According to GGA-PBE, the (010) surface plane of Ge$_{5}$Si (space group Imm2) (d$_{slab}$ = 12.0 Å, hydrogen termination) has an ionisation energy of 4.4 eV.